DFT results

| Crystal | Space group | System | Theory | Remark | Result |
|---|---|---|---|---|---|
| monoclinic HfO2 | P21/c | vacancy of O, on the O site with 4 Hf neighbours at a mean 2.20 Å, net spin 1 μB at charge +1 and 0 μB at charge 0, in a metastable form at charge +1 | DD-r2SCAN + one-dimensional multiphonon theory with HSE06 coupling | other routes probably dominate; such values missed their lab check badly, and real capture can be far faster | direct nonradiative multiphonon electron capture cross section at T = 300 K, initial charge state +1 8.5e-19 cm² |
| corundum (Al2O3) | - | Cr_Al defect, M_tot = 1 μ_B at q = +2, M_tot = 2 μ_B at q = +1 | DD-r2SCAN + one-dimensional multiphonon theory with HSE06 coupling | the carrier changes its orbital on the way; such values missed their lab check badly, and real capture can be far faster | direct NMP hole capture cross section, 300 K, charge state +1 1.1e-20 cm² |
| beta-Ga2O3 | - | Mn_Ga defect, Ga site in a shell of 6 O, mean radius 2.00 Å, charge states +1 and 0 with net moments of 3 μB and 4 μB respectively | HSE06 + one-dimensional multiphonon theory | from an extrapolated curve; other routes probably dominate; depends on where the coupling is taken; such values missed their lab check badly, and real capture can be far faster | direct nonradiative multiphonon electron capture cross section at T = 300 K, initial charge state +1 1.2e-15 cm²; direct nonradiative multiphonon electron capture cross section at T = 150 K, initial charge state +1 1.6e-15 cm²; direct nonradiative multiphonon electron capture cross section at T = 450 K, initial charge state +1 1.3e-15 cm²; direct multiphonon rate coefficient for electron capture at T = 300 K into the defect with initial charge q = +1 2.8e-08 cm³/s; Eσ for electron capture near 300 K, initial charge state q = +1 0.00 eV |
| beta-Si3N4 | - | As_N defect, nitrogen site having 3 silicon neighbours, mean distance 1.73 Å, excess of spin-up over spin-down worth 1 μB at charge +1 and 0 μB at charge 0, charge 0 relaxed to a metastable form | r2SCAN + one-dimensional multiphonon theory with HSE06 coupling | one charge is never the lowest (negative U); other routes probably dominate; such values missed their lab check badly, and real capture can be far faster | direct NMP hole capture cross section, 300 K, charge state 0 1e-17 cm² |
| alpha-GaN | - | V_N-V_Ga complex, M_tot = 1 μ_B at q = -1, M_tot = 0 μ_B at q = -2 | HSE06 + one-dimensional multiphonon theory | the carrier changes its orbital on the way; from an extrapolated curve; other routes probably dominate; such values missed their lab check badly, and real capture can be far faster | direct NMP hole capture cross section, 300 K, charge state -2 2.3e-19 cm²; direct NMP hole capture cross section, 150 K, charge state -2 9.1e-20 cm²; direct NMP hole capture cross section, 450 K, charge state -2 9.5e-19 cm²; Cp (300 K, direct multiphonon capture, defect charge q = -2 before capture) 2.3e-12 cm³/s; thermal activation energy of σp near 300 K, hole capture by the defect in charge state -2 0.07 eV |
| 4H-SiC | P63mc | Pt_Si defect, at a hexagonal (h) Si lattice site, total spin moment 2 μB in the 0 charge state and 3 μB in the -1 charge state | HSE06 + one-dimensional multiphonon theory | the spin is unsure; from an extrapolated curve; other routes probably dominate; such values missed their lab check badly, and real capture can be far faster | direct NMP hole capture cross section, 300 K, charge state -1 1.9e-22 cm²; direct NMP hole capture cross section, 150 K, charge state -1 2.1e-22 cm²; direct NMP hole capture cross section, 450 K, charge state -1 3.6e-22 cm²; Cp (300 K, direct multiphonon capture, defect charge q = -1 before capture) 1.7e-15 cm³/s; thermal activation energy of σp near 300 K, hole capture by the defect in charge state -1 0.02 eV |
| InGaZnO4 | P2/m | V_O-Sn_In complex, In and O sites in an ordered cation arrangement, the In site with 6 O neighbours (mean distance 2.19 Å), the O site with 3 In + 1 Zn (mean distance 2.12 Å), net moment of 1 μB in charge state +2 and 0 μB in charge state +1 | DD-r2SCAN + one-dimensional multiphonon theory with HSE06 coupling | one charge is never the lowest (negative U); the pair isn't bound at some charges; near or past the s-wave limit, so it only shows fast capture; such values missed their lab check badly, and real capture can be far faster | direct nonradiative multiphonon electron capture cross section at T = 300 K, initial charge state +2 3.6e-13 cm² |
| HfZrO4 | Pc | H_i defect, M_tot = 0 μ_B at q = +1, M_tot = 1 μ_B at q = 0 | HISS + one-dimensional multiphonon theory with HSE06 coupling | one charge is never the lowest (negative U); from an extrapolated curve; near or past the s-wave limit, so it only shows fast capture; such values missed their lab check badly, and real capture can be far faster | direct nonradiative multiphonon electron capture cross section at T = 300 K, initial charge state +1 2.9e-14 cm² |